First-principles data

Q: What does HSE06 give for an As-vacancy defect near the Al2O3–In0.5Ga0.5As(001) (cation-terminated) interface (cation-terminated In0.5Ga0.5As(001)/Al2O3, lower face, interface 2, 4.8 Å inside the In0.5Ga0.5As, 2 Ga + 2 In site coordination) (remark: one site in one model; one charge is only metastable; the defect moves or rebonds away from this site; includes a wider rearrangement of the stack; not converged with the cell's size; this method missed its lab check; includes rebonding)?
A: The vertical charge transition level above the In0.5Ga0.5As VBM (charge -2 → -3) is 1.28 eV, the reorganisation energy released in charge state -3 after vertical charge transition from -2 is 0.26 eV, the vertical charge transition level above the In0.5Ga0.5As VBM (charge -3 → -2) is 0.74 eV, the reorganisation energy released in charge state -2 after vertical charge transition from -3 is 0.28 eV and the 1D configuration coordinate offset ΔQ, charge states -2/-3 is 7.1 amu^½ Å.